| formula | case | method | remark | result |
|---|---|---|---|---|
| hydroxylated α-Al₂O₃(0001) termination with 15.3 μ-OH/nm² | O atom (bonded to C and Hf; one of 4 alike) of intact adsorbed Hf(OiPr)4, surface coverage 0.73 nm⁻² | PBEsol ΔSCF on r2SCAN+rVV10 geometries | its lab check passed, but had no case like this | O 1s BE (vs. E_vac of the adsorbate-free surface, one-point calibration to experiment) 535.80 eV; XPS chemical shift of O 1s from the substrate component 1.46 eV |
| (101) face of alpha-cristobalite SiO₂ carrying 4.9 hydroxyls per square nanometre as single silanols | O atom (in C6H18N3O3Sn; bonded to H and O; donating an H bond to O) of the adsorbed product of the step O-Sn(NMe2)3* + O3 → O-Sn(NMe2)2(NMeCH2-OOOH)* (earlier: Sn(NMe2)4 binds at O-H and loses NMe2 as HNMe2), surface coverage 0.61 nm⁻² | r2SCAN ΔSCF on r2SCAN+rVV10 geometries | its lab check passed, but had no case like this; the product may have lower forms; less sure, as electrons probably drifted into a level that the hole pulls down | O 1s BE (vs. E_vac of the adsorbate-free surface, one-point calibration to experiment) 539.37 eV; XPS chemical shift of O 1s from the substrate component 1.40 eV; core-hole screening contribution to the O 1s BE shift relative to the substrate signal -0.18 eV |
| monoclinic ZrO₂(1̄11) hydroxylated to 4.5 bridged OH groups/nm² | surface O atom (bonded to 2 H and Zr; donating an H bond to O; 0.9 Å above the adsorbate-free surface's top heavy atom) beside reacted acetic acid (split into C2H3O2 (on Zr) and H (on O)), surface coverage 0.75 nm⁻² | PBEsol ΔSCF on r2SCAN+rVV10 geometries | its lab check passed, but had no case like this; other products may be lower | O 1s BE (vs. E_vac of the adsorbate-free surface, one-point calibration to experiment) 537.90 eV; XPS chemical shift of O 1s from the substrate component 3.07 eV |
| a-HfO₂ with OH coverage of 6.7 nm⁻² | O atom (bonded to C and Hf; accepting an H bond from O) of intact adsorbed Hf(OMe)4, surface coverage 0.84 nm⁻² | r2SCAN ΔSCF on r2SCAN+rVV10 geometries | its lab check passed, but had no case like this; one small patch, and a learned potential made the glass | O 1s BE (vs. E_vac of the adsorbate-free surface, one-point calibration to experiment) 535.93 eV; XPS chemical shift of O 1s from the substrate component 1.58 eV; ΔBE_initial(O 1s) vs. substrate peak 0.77 eV; core-hole screening contribution to the O 1s BE shift relative to the substrate signal 0.81 eV |
| adsorbate-free (111) surface of CoSi₂ with Si/Co/Si as its top three atomic layers | O atom (in OS; bonded to S, and to Si of the surface) of reacted SOCl2 (split into OS (on Co and Si) and 2 × Cl (on Co and Si)), surface coverage 0.91 nm⁻² | PBEsol ΔSCF on r2SCAN+rVV10 geometries | its lab check passed, but had no case like this; other products may be lower | O 1s BE (vs. EF, one-point calibration to experiment) 530.97 eV |
| amorphous HfO₂ film with TiN(001) top and bottom electrodes and 5.2 × 10¹⁴ cm⁻² of extra oxygen | O atom (bonded to 1 Ti at 1.90 Å and 2 Hf at 1.98 to 2.38 Å; 3.0 Å from the defect's centre; 2.3 Å into the amorphous HfO2 from the electrode's outer plane) at interstitial Cl (2.3 Å into the amorphous HfO2 from the electrode's outer plane) in a stack | LAK ΔSCF on r2SCAN geometries | atoms' shifts narrowly missed their lab check; one small model of the interface; the stack has a lower, rebuilt form; includes a wider rearrangement of the stack; the oxide's binding energies are probably too high | O 1s BE (vs. EF, calibrated to one measured line) 529.67 eV |
| uncovered (110) face of molybdenum | O atom (in CH3OS; bonded to S, and to Mo of the surface) of reacted MeSO3H (split into CH3OS (on Mo), O (on Mo) and OH (on Mo)), surface coverage 0.89 nm⁻² | PBEsol ΔSCF on r2SCAN+rVV10 geometries | its lab check passed, but had no case like this; other products may be lower | O 1s BE (vs. EF, one-point calibration to experiment) 530.76 eV |
| a-InGaZnO₄ with OH coverage of 6.9 nm⁻² | surface O atom (bonded to H and Ga, and to Si of the adsorbate; donating an H bond to O; 0.2 Å above the adsorbate-free surface's top heavy atom) beside intact adsorbed trisilylamine, surface coverage 0.86 nm⁻² | r2SCAN ΔSCF on r2SCAN+rVV10 geometries | its lab check passed, but had no case like this; one small patch, and a learned potential made the glass; the surface is metastable, as it has a lower form; at best metastable, as a reacted form is lower | O 1s BE (vs. E_vac of the adsorbate-free surface, one-point calibration to experiment) 536.91 eV; XPS chemical shift of O 1s from the substrate component 2.36 eV; ΔBE_initial(O 1s) vs. substrate peak 1.06 eV; core-hole screening contribution to the O 1s BE shift relative to the substrate signal 1.30 eV |